{"formula": "Na₆OTe₂", "sg": "P3̄m1", "xc": "r²SCAN+D4", "volume [Å³ per atom]": 23}
{"formula": "PtN₂O₂", "sg": "R3̄m", "case": "+1.5% biaxial strain parallel to (0001)", "xc": "PBEsol0", "theoretical smallest direct gap [eV]": 4.571}